First-principles data

amorphous InGaZnO4 (cooled at 270 K/ps), Ga atom (neighbours O at 1.83, 1.86 and 1.87 Å; H at 1.60 Å; nearest metal In at 3.25 Å; 1.6 Å from the defect) at an O vacancy holding one H (charge -1; as H on metal; the missing O was bonded to 2 In, 1 Ga and 1 Zn; nearest metals Zn at 1.8 Å, In at 1.8 Å, Ga at 1.9 Å, In at 2.7 Å and Ga at 3.3 Å) / DFT-r2SCAN (remark: not checked against measurements; a learned potential made the glass; it may ionize in a larger cell; metals trap two of the electrons, and in HSE06 such forms are almost never as stable as charge +1; includes a lasting rearrangement of the glass; without the cell's charged background, about 0.2 eV higher per unit of positive charge; with the core hole its sign may differ) / initial-state Ga 1s core-level shift (CLS) from the mean Ga binding energy in the defect-free film 0.29 eV / initial-state gallium 1s core-electron binding energy minus that of the same atom without the defect 0.13 eV
the gas-phase dissociation WF3(OH) → WF2(OH) + F / CCSD(T)//ωB97X-D3(BJ) (remark: not checked against measurements; a ground state's spin is unsure) / dissociation energy at 0 K 5.52 eV
C2H5* dissociation to CH3CH* + H* at the (321) surface of molybdenum / optB88-vdW//rev-vdW-DF2 (remark: not checked against measurements) / energy change of the surface reaction, each species adsorbed on its own 0.00 eV
ferroelectric LiTaO3 (R3c), interstitial Mg / DFT-HSE06 (remark: a lower state may be missing; the guest may have taken a host atom's site; a further charge may be stable; this method missed its lab check) / most positive stable charge state 2 e